Crystal; Case; Functional; Remark; Electric quadrupole coupling constant C_Q of the O-17 nucleus [MHz]
a-InGaZnO4 at a low density of 5.24 g/cm³; O atom (bonded to 1 Ga and 2 Zn at 1.84 to 1.92 Å), defect-free, quenched sample 4; r2SCAN with semicore states; "such values missed their lab check; a learned potential made the glass"; 5.35